Computed values

Ba2LiAg3In4 (P-4m2) | TM (remark: doubtful: it includes the strain energy of another functional's geometry) | formation enthalpy: -0.25 eV atom⁻¹
NbSc2LiN4 (Fmm2, #42), O incorporated on the N sublattice (next to 1 Li, 1 Nb and 4 Sc), 1-in-16 replacement | MACE-MPA-0 (machine-learned potential) | energy of substitution: -3.45 eV